Simulation summary

oxidation of the Ge–Si bond in the SiGe cluster model Ge(SiH3)F2-SiH3 by HO2⁻ in water, alternative path (not the lowest found) via multi-step oxidation, 3 extra explicit waters, 1 M etchant; r2SCAN-D4/SMD//B3LYP-D4 (remark: this method missed its lab check; rough, as a constrained structure stands in for a saddle; ωB97M-V's barriers for Ge and SiGe are far above those from measured etch rates); overall free-energy barrier ΔG‡ (25 °C, largest climb from the reactants or any earlier minimum) 58.8 kJ mol⁻¹
Al2Cu in No. 140, S at a vacancy of Al near Al on Cu's site; DFT (PBEsol) (remark: not checked against measurements); E_f − E_f(S_Cu) -0.27 eV
B-Nb2O5 in C2/c, Ba on Nb's site; r2SCAN meta-GGA; Bader charge of the Ba atom in charge state +3 1.65 e; Bader charge of the Ba atom in charge state +1 1.63 e; Bader charge of the Ba atom in charge state 0 1.63 e; Bader charge of the Ba atom in charge state -1 1.62 e; Bader charge of the Ba atom in charge state -3 1.61 e
the reaction Ti(CH3)2Cp2* → Ti(CH3)2(Cp)* + (Cp)* on Si-terminated C54-TiSi2(111) precovered with 5.5 I per nm², 1.82 nm² cell; r2SCAN+rVV10//rev-vdW-DF2 (remark: the same calculation in rev-vdW-DF2 missed its lab check on clean surfaces' barriers; the surface itself rearranges; DFT didn't follow the whole path); activation energy from the adsorbed reactant 1.38 eV
SiFI(ads) → SiF(ads) + I(ads) on Si-terminated Mo5Si3(110); RPBE//rev-vdW-DF2; activation energy from the adsorbed reactant 0.37 eV
P on the Sc site at the coincidence interface between Al3Sc(111) and N-terminated TiN(111), areal solute density 1/0.87 nm⁻², commensurate 1:4 surface cells, θ = 0°, ε(TiN) = -3.4%, -3.4%; r2SCAN meta-GGA (remark: not checked against measurements; an idealized interface, with no sites tried inside the TiN); energy of the solute at its most stable segregation site minus that on a substitutional site in bulk Al3Sc -0.77 eV
amorphous In-Ga oxide (In:Ga = 2:1), O atom (bonded to 3 In and 1 Ga at 2.04 to 2.32 Å), defect-free, quenched sample 6; r2SCAN with semicore states (remark: such values missed their lab check; a learned potential made the glass); NQCC C_Q for ¹⁷O -2.37 MHz
CdTe in No. 216, (100) slab, slab with a stepped cut, 19.7 Å thick, in-plane periodicity 6.55 Å by 6.55 Å; r2SCAN meta-GGA (remark: the clean faces are a reconstruction, which may need heat to form; may depend on the slab's thickness; may be a surface state); energy to raise an electron from the highest filled state to the vacuum level 5.43 eV